Q: What does PBEsol give for InAl4Sb4As (R3m)?
A: The volume is 28.9 Å³/atom.

Task: estimate the r2SCAN+SOC result for Cd3Sn3Se2Te4 (C2/m).
Answer: volume 28.6 Å³/atom

Q: What does PBE0 give for In4Al2P3As3 (P3m1) (at 4 GPa)?
A: The volume is 23.8 Å³/atom.

Q: What does HSE06 give for YNiCuSi2 (yttrium nickel copper silicide) (I-4m2)?
A: The volume is 15.2 Å³/atom.

Q: What does r2SCAN give for C2GeSi5 (P3m1)?
A: The volume is 15.0 Å³/atom.

Q: What does HSE06 give for La2Ru2GeSi (P4mm)?
A: The volume is 21.8 Å³/atom.

Task: estimate the HSEsol result for AgAl7 (P4/mmm).
Answer: volume 16.2 Å³/atom

Task: estimate the PBEsol result for SiWO5 (C2/c).
Answer: volume 12.8 Å³/atom